When Ag₄Zn₂SiGeSe₄Te₄ [C2, no. 5] is calculated with r2SCAN meta-GGA, the ΔEf is -0.32 eV per atom.

When Zr2NbS3Te3 [P3m1] is calculated with rev-vdW-DF2, the ΔEf is -1.09 eV per atom.

We ran HSE06 hybrid DFT on Ge₃SbO₄F₃ [R3, no. 146] (remark: doubtful: it includes the strain energy of another functional's geometry) and found that its ΔEf is -1.51 eV per atom.

We ran mBEEF on UNi₂Ge₂ [I4/mmm, no. 139] and found that its ΔEf is -0.36 eV per atom.

We ran r2SCAN meta-GGA on Pb₂BiTaO₆ [Pmm2, no. 25] and found that its ΔEf is -1.86 eV per atom.

We ran DFT (PBEsol) on BaB₂GeO₆ [R3̄, no. 148] and found that its ΔEf is -2.48 eV per atom.

We ran PET-OMat-S (machine-learned potential) on AgCoI₄ [C2, no. 5] and found that its ΔEf is -0.25 eV per atom.

When RuBi₂ [Fm3̄m, no. 225] is calculated with DFT (PBEsol), the ΔEf is 0.21 eV per atom.

We ran HSE06 hybrid DFT on Ba₄GeTeIBr [Imma, no. 74] (100% unlike-species pairs, Imma ordering) and found that its ΔEf is -1.62 eV per atom.

We ran BEEF-vdW on Ni₃Al [Cmmm, no. 65] and found that its ΔEf is -0.37 eV per atom. Experimentally, Ni3Al (Cu3Au type, Pm-3m) has a formation enthalpy of -37.6 kcal/mol.

We ran SevenNet-0 (machine-learned potential) on Pb₃SnSeSTe₂ [Pm, no. 6] (40% unlike-species pairs, Pm ordering) and found that its ΔEf is -0.45 eV per atom.

We ran MS-B86bl on CsRbF4 [I41/amd] (remark: doubtful: it includes the strain energy of another functional's geometry) and found that its ΔEf is -1.57 eV per atom.